Computed values

| formula | symmetry | system | functional | shortest O-Rh interatomic distance [Å] |
|---|---|---|---|---|
| cubic rhodium (Rh) | No. 225 | Al_Rh + O_i defect complex, 108-site supercell, 1.76 Å apart, sharing no host neighbours, O beside 3 Rh | r²SCAN | 1.95 |